r2SCAN ΔSCF on r2SCAN+rVV10 geometries gives a C atom (bonded to H and 2 C; one of 3 alike) of intact adsorbed pyridine on monoclinic HfO2(001) hydroxylated to 7.6 bridged OH groups/nm² (0.95 nm⁻² coverage) (remark: not checked against measurements) a core-level C 1s binding-energy shift (relative to C bonded to H and 2 C in gaseous pyridine, a mean over 3 such atoms) of -0.11 eV, an initial-state part of the C 1s shift (relative to C bonded to H and 2 C in gaseous pyridine, a mean over 3 such atoms) of 1.00 eV and a final-state (screening) part of the C 1s shift (relative to C bonded to H and 2 C in gaseous pyridine, a mean over 3 such atoms) of -1.11 eV.
r2SCAN+rVV10 + harmonic transition-state theory on rescaled r2SCAN geometries and vibrations predicts that bromine interstitial migration in Ti5Si3 (pentatitanium trisilicide) [#193] (parallel to [001], where diffusion is fastest, HBr and H2 partial pressures of 1 bar each, dilute-solution approximation, ignoring compound formation) (remark: not checked against measurements; one saddle of the network is mostly a move of host atoms, with an assumed prefactor) has a log10 of the permeability in atoms/(m s) (100 °C) of -24.1, a log10 of the permeability in atoms/(m s) (400 °C) of -6.2 and a log10 of the permeability in atoms/(m s) (800 °C) of 2.1.
HSE06 hybrid DFT predicts that the hafnium-fluorine pair (HfSi–FO) in alpha-quartz silicon dioxide [#154] (spin magnetic moments of 0 and 1 μB in charge states +1 and 0, respectively, metastable in charge state 0) (remark: it has rearranged away from the named sites; one charge is never the lowest (negative U); the carrier changes its orbital on the way; one vibration describes it poorly; from an extrapolated curve; such barriers missed their lab check, and real ones can be far lower) has a classical capture barrier from the configuration-coordinate curves (electron capture at charge +1) of 0.02 eV and a Marcus capture barrier (electron capture at charge +1) of 0.01 eV.
r2SCAN+rVV10//rev-vdW-DF2 predicts that solid Ti(C8H14NO2)2(NEt2)2 (C8H14NO2 has SMILES COCCN=C(C)C=C(C)[O-]) (hypothetical P21/c molecular crystal with 4 formula units in the primitive cell, packing taken from the Zr analog) (remark: the same calculation in rev-vdW-DF2 missed its lab check on differences between like compounds) has a static sublimation energy (no vibrations) of 160.7 kJ/mol and a sublimation enthalpy at 298 K (estimated as the static energy minus 2RT) of 155.8 kJ/mol.
LAK ΔSCF on r2SCAN geometries predicts that an O atom (bonded to 3 Al at 1.73 to 1.90 Å; 2.8 Å from the defect's centre; 3.5 Å into the amorphous Al2O3 from the electrode's outer plane) at interstitial O (1.7 Å into the amorphous Al2O3 from the electrode's outer plane) in a stack of TiN(001)/a-Al2O3/TiN(001) MIM structure with 5.2 added oxygen atoms per nm² (remark: atoms' shifts narrowly missed their lab check; one small model of the interface; the stack has a lower, rebuilt form; includes a wider rearrangement of the stack; atoms move off their sites) has a core-level O 1s binding-energy shift (relative to the same atom without the defect) of 0.04 eV.
rev-vdW-DF2 predicts that the Ni(CH2CHCH2)2 adsorbate on the NiAl(110) slab with mixed Al–Ni termination and a pre-existing adlayer of 2.1 CH2CHCH2 units per nm² (supercell area of 0.94 nm²) has a shortest bond from adsorbate Ni to surface Ni of 2.42 Å, a shortest bond from adsorbate Ni to surface Al of 2.56 Å, a shortest bond from adsorbate C to surface Al of 2.08 Å, a longest Ni-C bond length within the adsorbate of 2.21 Å and a longest C-C bond length within the adsorbate of 1.51 Å.
rev-vdW-DF2 predicts that solid Mg2(C9H20NSi)4 (C9H20NSi has SMILES C[Si](C)(C)[N-]C1CCCCC1) (P-1 molecular crystal with 1 formula unit in the primitive unit cell) has a density of 1.122 g/cm³ and a lowest optical phonon wavenumber at Γ of 32 cm-1.
ωB97M-V/SMD//B3LYP-D4 with no outer waters gives the aqueous species WO2(C7H4O3)(OH)2²⁻ (distorted octahedral, singlet, ligand bound by 1 carboxyl O and 1 phenolic O; ligand, in any protonation state: salicylate) an intrinsic atomic orbital charge on W of 2.04 e, an intrinsic atomic orbital charge on the salicylate ligand of -1.44 e, a mean intrinsic atomic orbital charge per hydroxide ligand of -0.51 e, a mean intrinsic atomic orbital charge per oxo ligand of -0.80 e and an intrinsic atomic orbital charge on the most positive H of 0.391 e.
HSE06 hybrid DFT gives an O atom (bonded to 1 O at 1.43 Å and 1 Si at 1.65 Å with an angle of 107°; bonded to the added O; 1.2 Å into the amorphous SiO2 from the interface) at interstitial O (charge 0; 1.6 Å into the amorphous SiO2 from the interface) in a stack of amorphous SiO2 on amorphous InGaZnO4 (remark: one small model of the interface) an intrinsic-atomic-orbital (IAO) charge of O (ground state) of -0.51 e.
rev-vdW-DF2 predicts that an adlayer of CO on Al-terminated D023-ZrAl3(110) (supercell area of 1.47 nm²) (remark: at best metastable in rev-vdW-DF2; a forced packing, past saturation) has a work function (14.3 per nm²) of 5.17 eV, a work function (16.3 per nm²) of 5.35 eV and a mean Bader charge per adsorbate (16.3 per nm²) of -0.70 e.
r2SCAN+rVV10 gives the reaction Si-H* + BMe3 → Si-BMe2* + CH4 (ligand exchange on a hydrogen-ended surface) on H:Si(100)-2×1 with both atoms of every dimer singly terminated (cell area 1.18 nm²) a length of the new B-Si bond in the product of 2.03 Å.
r2SCAN+rVV10//rev-vdW-DF2 gives the dissociation of Si(CH3)2(OC(CH3)(CHC(CH3)(O)))* into Si(CH3)(OC(CH3)(CHC(CH3)(O)))* and CH3* on Pt(111) (remark: the same calculation in rev-vdW-DF2 missed its lab check) an activation barrier from the adsorbed reactant of 0.40 eV.
r2SCAN on r2SCAN+rVV10 geometries gives reacted GaEt3 (split into C4H10ClGa (with Cl from the slab, on Cl) and C2H5 (on Ge)) on Si0.5Ge0.5(100)(2×1) surface with one chlorine atom bonded to each end of every dimer (0.82 nm⁻² coverage) (remark: one random arrangement of the alloy; other products may be lower) a shift of the vacuum level by the adsorbate (relative to the adsorbate-free surface) of -0.78 eV.
rev-vdW-DF2//r2SCAN+rVV10 gives the etch step (*Ge)(*GeH)2Ge• + CH3Cl(g) → (*Ge)(*GeH)2GeCl + CH3(g) (the dangling bond taking Cl from CH3Cl) on Ge(110) with a monolayer of H (one on each outermost Ge atom) (cell area 1.36 nm²) (remark: not checked against measurements) an adsorption energy before reaction (negative if bound) of -0.23 eV, a reaction energy (from the separated reactants to the separated products) of 0.12 eV, a reaction energy (from the separated reactants to the adsorbed products, before desorption) of -0.02 eV and a desorption energy of the gaseous product of 0.14 eV.
harmonic transition-state theory on optB88-vdW//rev-vdW-DF2 predicts that loss of CH3 from adsorbed AlH(CH3)2, giving AlH(CH3)* and CH3*, on Al-terminated RuAl(100) already carrying 1.9 PF3 per nm² (supercell area of 1.07 nm²) (remark: the same calculation in rev-vdW-DF2 missed its lab check on clean surfaces' barriers; it may split as it lands) has a log10 of the forward rate constant in s⁻¹ (200 °C) of 5.3, a log10 of the forward rate constant in s⁻¹ (300 °C) of 6.7 and a log10 of the forward rate constant in s⁻¹ (400 °C) of 7.7.
LC-ωPBE predicts that a Ga DB backed by three N atoms near the interface of Si3N4 with the polar faces of GaN (0.6 Å into the GaN from interface 1, the Ga face, (0001), of GaN against Si3N4, total charge 0, reaction: Ga• + HF → Ga-F + H) (remark: one path at one site in one model; the released atom ends up bonded, not free; an end point may not be fully relaxed; the start is hardly a minimum; the climb out of an intermediate well exceeds this barrier; more than one step, with one saddle converged; not checked against measurements) has a forward barrier of 0.06 eV.
harmonic transition-state theory on optB88-vdW//rev-vdW-DF2 predicts that the dissociation of adsorbed CH3OH into adsorbed CH2OH and H on CH2CHCH2-precovered Ir(211) (1.8 CH2CHCH2 per nm²) (supercell area of 1.09 nm²) (remark: the same calculation in rev-vdW-DF2 missed its lab check on clean surfaces' barriers; any barrier to entering the layer is left out) has a log10 of the reaction probability per collision from the gas (300 °C, if the layer doesn't block it) of -1.8.
optB88-vdW on rev-vdW-DF2 geometries predicts that an ordered monolayer of the thiol C12H10S (R-SH → RS* + ½ H2, R = biphenyl-4-yl) on clean tantalum (110) surface (molecules packed at 4.35 per nm², 2 to a cell) (remark: this kind of calculation missed its lab check; such changes were mostly too negative; noisy by about 0.05 eV) has a change in work function on coating of -1.91 eV.
r2SCAN meta-GGA gives B_Ge + H near the GeO2/Ge(001) interface (in the germanium, 3.6 Å away from interface 1) (remark: one site in one model; shallow levels aren't counted) a stable charge with the Fermi level at the VBM of Ge of 0.00 e and a stable charge with the Fermi level at the CBM of Ge of -1 e.
harmonic transition-state theory on RPBE//rev-vdW-DF2 gives dissociation of adsorbed SiHI3 into SiHI2* and I* on Si-terminated Mo5Si3(110) (remark: it probably has a faster way to split; DFT didn't follow the whole path; the reactant is unbound in this method, so this means little) a log10 of the forward rate constant in s⁻¹ (200 °C) of 9.6, a log10 of the forward rate constant in s⁻¹ (300 °C) of 10.1 and a log10 of the forward rate constant in s⁻¹ (400 °C) of 10.4.
HISS predicts that a near-interface Ga vacancy, Al2O3 on (110) In0.5Ga0.5As (distance into In0.5Ga0.5As from interface 1 of 5.0 Å, interface 1 being the upper (110) face of In0.5Ga0.5As against Al2O3, neighbours 4 As) (remark: one site in one model; the defect moves or rebonds away from this site; not converged with the cell's size; the same calculation in HSE06 missed its lab check) has an effective correlation energy U (charge 0) of -0.15 eV and an effective correlation energy U (charge -1) of -0.45 eV.
DD-RSH-CAM gives interstitial B in Zn2SnO4 [P4122] (remark: this charge state isn't settled) a distance from the B atom to its nearest neighbour, O (charge +3) of 1.38 Å.
harmonic transition-state theory on RPBE//rev-vdW-DF2 gives the reaction Hf(CH3)Cp2* → Hf(CH3)(Cp)* + (Cp)* on Hf/N-terminated HfN(100) a log10 of the forward rate constant in s⁻¹ (200 °C) of 7.1, a log10 of the forward rate constant in s⁻¹ (300 °C) of 8.3, a log10 of the forward rate constant in s⁻¹ (400 °C) of 9.1 and a log10 of the backward rate constant in s⁻¹ (300 °C, per site at unit coverages) of -2.0.
PBEsol ΔSCF on r2SCAN geometries gives the antimony-arsenic pair (SbGe–AsGe) in argutite (germania) (charge 0, atom: As with 6 O at 1.91 to 2.14 Å, part of the defect) (remark: such values missed their lab check) a core-level As 3d binding-energy shift (relative to As on Ge's site at charge +1) of -2.29 eV.